Computed values

r2SCAN-L run on AgCu3Ga2 (P3m1, #156) finished: density of states within about 0.2 eV of the Fermi level = 0.306 states/eV per atom
AM05 run on BaSrCuAs2 (Cmc2_1, #36), shear strain of +3% between the [001] and [010] directions finished: density of states within about 0.2 eV of the Fermi level = 0.625 states/eV per atom, energy relative to the unstrained cell = 1.584 meV/atom, shear stress = 0.616 GPa
r2SCAN meta-GGA run on TaTiRu3 (Cmcm) finished: density of states within about 0.2 eV of the Fermi level = 0.407 states/eV per atom
r2SCAN+D3(BJ) run on Ta6Te3S (Amm2) (remark: doubtful) finished: density of states within about 0.2 eV of the Fermi level = 0.577 states/eV per atom
r2SCAN+SOC run on LuCoIrGe2 (I-4m2), -1.5% biaxial strain in the (001) plane finished: density of states within about 0.2 eV of the Fermi level = 0.348 states/eV per atom, energy relative to the unstrained cell = 6.342 meV/atom, mean in-plane stress, positive in tension = -4.306 GPa
HISS run on La7In (Fm-3m, #225), uniaxially strained by +4.5% along [110] finished: density of states within about 0.2 eV of the Fermi level = 1.148 states/eV per atom, energy relative to the unstrained cell = 3.854 meV/atom, uniaxial stress, positive in tension = 0.916 GPa
HSEsol run on YPt3P (P4mm, #99), -2% isotropic strain within the (001) plane finished: density of states within about 0.2 eV of the Fermi level = 0.282 states/eV per atom, energy relative to the unstrained cell = 14.34 meV/atom, mean in-plane stress, positive in tension = -7.037 GPa
r2SCAN meta-GGA run on CaCdSn (P6_3mc, #186), with the lattice vectors of SrCdSn finished: density of states within about 0.2 eV of the Fermi level = 0.084 states/eV per atom
MS-B86bl run on TaSi (Cmcm, #63) finished: density of states within about 0.2 eV of the Fermi level = 0.508 states/eV per atom
PBEsol+SOC run on CaPtGa (P6_3/mmc, #194) finished: density of states within about 0.2 eV of the Fermi level = 0.600 states/eV per atom
r2SCAN meta-GGA run on Ti4Mg3 (P6/mmm, #191), with the lattice vectors of Ti4Al3 finished: density of states within about 0.2 eV of the Fermi level = 1.279 states/eV per atom
HSE06 hybrid DFT run on Zr3Ga5 (Pmmm, #47) finished: density of states within about 0.2 eV of the Fermi level = 0.400 states/eV per atom, shear modulus (Hill average) = 71.87 GPa, Young's modulus (Hill average) = 176.5 GPa, Poisson's ratio (Hill average) = 0.228, longitudinal speed of sound in a polycrystal = 5.337 km/s, transverse speed of sound in a polycrystal = 3.169 km/s
r2SCAN+rVV10 run on HgRhNiIn (F-43m, #216), with the lattice vectors of MgRhNiIn finished: density of states within about 0.2 eV of the Fermi level = 0.571 states/eV per atom, mean Fermi velocity = 4.970 10⁵ m/s, largest spin moment on one atom = 0.000 μB
HSE06 hybrid DFT run on WRuAg2 (Cmcm, #63) finished: density of states within about 0.2 eV of the Fermi level = 0.442 states/eV per atom
optB86b-vdW run on HfZrCSb (P-6m2, #187) finished: density of states within about 0.2 eV of the Fermi level = 0.483 states/eV per atom
r2SCAN meta-GGA run on ordered Nb0.4Ta0.6 (C2/m, #12), with the lattice vectors of Nb2Mo3 finished: density of states within about 0.2 eV of the Fermi level = 1.218 states/eV per atom
DFT (PBEsol) run on ordered Ta3Al0.5Ga0.5 (Pm-3, #200) finished: density of states within about 0.2 eV of the Fermi level = 1.298 states/eV per atom
r2SCAN+rVV10 run on In3SbSe2 (Immm, #71), P = 0.5 GPa finished: density of states within about 0.2 eV of the Fermi level = 0.272 states/eV per atom
r2SCAN+SOC run on CuAl7 (Fm-3m, #225), with the lattice vectors of AgAl7 (remark: doubtful) finished: density of states within about 0.2 eV of the Fermi level = 0.300 states/eV per atom
HSE06 hybrid DFT run on Hf2RuRh (Fm-3m, #225) finished: density of states within about 0.2 eV of the Fermi level = 0.633 states/eV per atom, mean Fermi velocity = 4.871 10⁵ m/s
r2SCAN meta-GGA run on ordered Sn0.4Si0.2Ge0.4 (R3m, #160), P = 4 GPa finished: density of states within about 0.2 eV of the Fermi level = 0.097 states/eV per atom
vdW-DF run on Sc4NiIr3 (I4/mmm, #139) finished: density of states within about 0.2 eV of the Fermi level = 0.433 states/eV per atom
WC run on TaRuNiAl (F-43m, #216) (remark: doubtful: the average over energy may be far from the value at the Fermi level itself, and can even change the other way) finished: density of states within about 0.2 eV of the Fermi level = 0.823 states/eV per atom
SCAN run on ZrRuRhGa (F-43m) finished: density of states within about 0.2 eV of the Fermi level = 0.082 states/eV per atom